DFT results

crystal  space group  functional  ΔH$_{f}$ [eV/atom]
hexagonal YbMnGe  P-62m, #189  r2SCAN  -0.61
C21H14F2O2  P-1  r2SCAN+rVV10  -0.16
monoclinic Co$_{2}$P$_{2}$O$_{7}$  C2/c, #15  r2SCAN+U  -2.12
tetragonal MgTa$_{3}$Ru$_{4}$  I4/mmm, #139  r2SCAN  -0.48